DFT results

[DFT-r2SCAN] tetragonal C3A (I4/mmm, No. 139), at 300 K: phononic part of the thermal conductivity = 7.2 W/(m·K), κ_lat without phonon-isotope scattering = 7.2 W/(m·K), κL at 100 nm grain size = 6.0 W/(m·K), phonon thermal diffusivity = 2.6 mm²/s, volumetric specific heat at constant volume = 2.71 MJ/(m³ K), heat-capacity-weighted anharmonic linewidth-to-frequency ratio in percent = 2.8
[r²SCAN+rVV10] orthorhombic Sr3ScP3 (Pnma, No. 62), at 300 K: phononic part of the thermal conductivity = 2.2 W/(m·K), κ_lat without phonon-isotope scattering = 2.2 W/(m·K), κL at 100 nm grain size = 1.7 W/(m·K), phonon thermal diffusivity = 1.6 mm²/s, volumetric specific heat at constant volume = 1.40 MJ/(m³ K), heat-capacity-weighted anharmonic linewidth-to-frequency ratio in percent = 1.6
[r²SCAN+U] monoclinic TaVO4 (P2/c, No. 13), at 600 K: phononic part of the thermal conductivity = 5.7 W/(m·K), κ_lat without phonon-isotope scattering = 5.7 W/(m·K), κL at 100 nm grain size = 4.3 W/(m·K), phonon thermal diffusivity = 1.7 mm²/s, volumetric specific heat at constant volume = 3.48 MJ/(m³ K), heat-capacity-weighted anharmonic linewidth-to-frequency ratio in percent = 3.4
[DFT-r2SCAN] monoclinic dimagnesium tricarbide (C2/m, No. 12), at 300 K: phononic part of the thermal conductivity = 14 W/(m·K), κ_lat without phonon-isotope scattering = 15 W/(m·K), κL at 100 nm grain size = 10 W/(m·K), phonon thermal diffusivity = 5.5 mm²/s, volumetric specific heat at constant volume = 2.62 MJ/(m³ K), heat-capacity-weighted anharmonic linewidth-to-frequency ratio in percent = 1.6
[r²SCAN+U] orthorhombic BaGd2NiO5 (Immm, No. 71), at 300 K: phononic part of the thermal conductivity = 2.9 W/(m·K), κ_lat without phonon-isotope scattering = 2.9 W/(m·K), κL at 100 nm grain size = 2.4 W/(m·K), phonon thermal diffusivity = 1.2 mm²/s, volumetric specific heat at constant volume = 2.49 MJ/(m³ K), heat-capacity-weighted anharmonic linewidth-to-frequency ratio in percent = 5.1
[DFT-r2SCAN] tetragonal Cd2SnGeP4 (I-4, No. 82), at 300 K: κ_lat (a axis) = 14 W/(m·K), κL along b = 14 W/(m·K), κ_lat (c axis) = 13 W/(m·K)
[DFT-r2SCAN] cubic ZrRuTe (F-43m, No. 216), at 300 K: phononic part of the thermal conductivity = 18 W/(m·K), κ_lat without phonon-isotope scattering = 20 W/(m·K), κL at 100 nm grain size = 11 W/(m·K), phonon thermal diffusivity = 9.8 mm²/s, volumetric specific heat at constant volume = 1.88 MJ/(m³ K), heat-capacity-weighted anharmonic linewidth-to-frequency ratio in percent = 0.34
[DFT-r2SCAN] LiNbO3-type zinc tin trioxide (R3c, No. 161), at 300 K: phononic part of the thermal conductivity = 8.0 W/(m·K), κ_lat without phonon-isotope scattering = 8.1 W/(m·K), κL at 100 nm grain size = 4.8 W/(m·K), phonon thermal diffusivity = 2.8 mm²/s, volumetric specific heat at constant volume = 2.87 MJ/(m³ K), heat-capacity-weighted anharmonic linewidth-to-frequency ratio in percent = 2.3
[r²SCAN+U] monoclinic K2Ni3F8 (C2/m, No. 12), at 300 K: phononic part of the thermal conductivity = 3.2 W/(m·K), κ_lat without phonon-isotope scattering = 3.2 W/(m·K), κL at 100 nm grain size = 2.4 W/(m·K), phonon thermal diffusivity = 1.3 mm²/s, volumetric specific heat at constant volume = 2.43 MJ/(m³ K), heat-capacity-weighted anharmonic linewidth-to-frequency ratio in percent = 2.8
[r²SCAN+U] monoclinic Mg(VO)2(PO4)2 (C2/m, No. 12), at 300 K: κ_lat (a axis) = 6.0 W/(m·K), κL along b = 10 W/(m·K), κ_lat (c axis) = 8.4 W/(m·K)
[DFT-r2SCAN] orthorhombic La2O2(O2) (Immm, No. 71), at 300 K: phononic part of the thermal conductivity = 8.8 W/(m·K), κ_lat without phonon-isotope scattering = 8.8 W/(m·K), κL at 100 nm grain size = 6.2 W/(m·K), phonon thermal diffusivity = 4.2 mm²/s, volumetric specific heat at constant volume = 2.11 MJ/(m³ K), heat-capacity-weighted anharmonic linewidth-to-frequency ratio in percent = 5.0
[DFT-r2SCAN] orthorhombic BaGeOF4 (Pbcm, No. 57), at 300 K: κ_lat (a axis) = 1.6 W/(m·K), κL along b = 2.0 W/(m·K), κ_lat (c axis) = 3.8 W/(m·K)